DFT (r2SCAN) gives an O atom (bonded to 2 Ga and 1 Zn; 2.62 Å from the defect) at interstitial H (charge -1; as a hydroxyl; nearest metals Ga at 2.6 Å, Ga at 2.6 Å, Ga at 2.8 Å, Ga at 3.4 Å and Zn at 3.4 Å) in In-Ga-Zn oxide (amorphous, 2:3:1 metal atomic ratio) (remark: such values missed their lab check; a learned potential made the glass; it may ionize in a larger cell; metals trap two of the electrons, and in HSE06 such forms are almost never as stable as charge +1) a ¹⁷O quadrupole coupling C_Q (eQV_zz/h) of 4.39 MHz and an EFG tensor asymmetry of 0.81. LAK on r2SCAN geometries gives an O atom (bonded to 2 In and 2 Ga; 2.78 Å from the defect) at interstitial H (charge +1; as a hydroxyl; nearest metals In at 2.5 Å, Ga at 2.6 Å, In at 2.6 Å, Ga at 2.8 Å and In at 2.8 Å) in amorphous In-Ga-O with In:Ga = 2:1 (remark: such values missed their lab check; a learned potential made the glass) a ¹⁷O quadrupole coupling C_Q (eQV_zz/h) of 2.99 MHz. LAK on r2SCAN geometries predicts that an O atom (bonded to 3 In and 1 Ga; 2.91 Å from the defect) (the lower in coupling of 2 such) at an O vacancy holding one H (charge +1; as H on metal; the missing O was bonded to 4 In; nearest metals In at 2.2 Å, In at 2.4 Å, In at 2.6 Å, In at 2.7 Å and Ga at 2.9 Å) in amorphous In-Ga-O with In:Ga = 3:1 (remark: such values missed their lab check; a learned potential made the glass; the sign means little, as η is near 1) has a ¹⁷O quadrupole coupling C_Q (eQV_zz/h) of -2.95 MHz. LAK on r2SCAN geometries gives an O atom (bonded to 1 In, 2 Ga and 1 Zn; to 1 In, 1 Ga and 1 Zn without the defect; 3.24 Å from the defect) at interstitial H (charge -1; as a hydroxyl; nearest metals Ga at 2.5 Å, Zn at 2.5 Å, Zn at 2.6 Å, Ga at 2.7 Å and In at 2.9 Å) in In-Ga-Zn oxide (amorphous, 1:3:2 metal atomic ratio) (remark: such values missed their lab check; a learned potential made the glass; metals trap two of the electrons, and in HSE06 such forms are almost never as stable as charge +1; includes a lasting rearrangement of the glass; the sign means little, as η is near 1) a ¹⁷O quadrupole coupling C_Q (eQV_zz/h) of -1.62 MHz. LAK on r2SCAN geometries gives an O atom (bonded to 2 In and 2 Zn; 3.18 Å from the defect) at interstitial H (charge -1; as a hydroxyl; nearest metals Zn at 2.3 Å, Zn at 2.4 Å, Zn at 2.5 Å, Zn at 2.5 Å and Zn at 2.5 Å) in amorphous In-Zn-O with In:Zn = 1:3 (remark: such values missed their lab check; a learned potential made the glass; it may ionize in a larger cell; metals trap two of the electrons, and in HSE06 such forms are almost never as stable as charge +1) a ¹⁷O quadrupole coupling C_Q (eQV_zz/h) of 1.86 MHz. DFT (r2SCAN) gives an O atom (bonded to 1 Ga and 2 Zn; 2.98 Å from the defect) at an O vacancy (charge 0; the missing O was bonded to 2 Ga and 2 Zn; nearest metals Ga at 1.5 Å, Ga at 1.6 Å, Zn at 2.5 Å, Zn at 2.8 Å and Zn at 3.3 Å) in In-Ga-Zn oxide (amorphous, 1:1:4 metal atomic ratio) (remark: such values missed their lab check; a learned potential made the glass; includes a lasting rearrangement of the glass; the sign means little, as η is near 1) a ¹⁷O quadrupole coupling C_Q (eQV_zz/h) of 4.08 MHz and an EFG tensor asymmetry of 0.96. DFT (r2SCAN) gives an O atom (bonded to 4 In at 2.14 to 2.26 Å) in amorphous In-Zn-O with In:Zn = 5:1 (defect-free, quenched sample 5) (remark: such values missed their lab check; a learned potential made the glass; the sign means little, as η is near 1) a ¹⁷O quadrupole coupling C_Q (eQV_zz/h) of -1.88 MHz and an EFG tensor asymmetry of 0.98. HSE06 on r2SCAN geometries gives an O atom (bonded to 1 Ga and 3 Zn at 1.85 to 2.12 Å) in amorphous Ga-Zn-O with Ga:Zn = 1:2 (defect-free, quenched sample 6) (remark: such values missed their lab check; a learned potential made the glass) a ¹⁷O quadrupole coupling C_Q (eQV_zz/h) of 3.24 MHz.